According to TASK, interstitial hydrogen near the interface between GeO₂ and Ge(110) (5.6 Å into the amorphous GeO2 from interface 2, bonded to 1 O at charge +1, bonded to 1 O at charge -1) (remark: one site in one model; a metastable level in HSE06; its rebonding leaves an atom further out short of a bond; the H stays a proton, with its electrons on the stack's own atoms; the same calculation in HSE06 missed its lab check) has a thermodynamic transition level ε(+1/0) relative to the Ge valence band maximum of 0.65 eV and a thermodynamic transition level ε(0/-1) relative to the Ge valence band maximum of 0.35 eV.